Ni3Ge2 (10-11) (R-3m, No. 166) (8.3 Å thick) was studied in DFT (LDA) (remark: doubtful: it includes the strain energy of another functional's geometry), where its E_surf equals 1.77 J m-2.
A 2D form of MoNbS3Se (Pm, No. 6) (1 layer thick) was studied in DFT (LDA), where its theoretical band gap E_g equals 0.00 eV.